Calculated properties

Within PBEsol, calcium-site zirconium in SrCa3Rh in R-3m (1 in 21) is found to have a substitution energy E_sub of 0.48 eV.

Zirconium-site hafnium (8-fold site) in ZrNiCuAl in P-6m2 (1 in 8) was studied in HSE06 (remark: doubtful: it includes the strain energy of another functional's geometry), where its substitution energy E_sub equals 0.09 eV.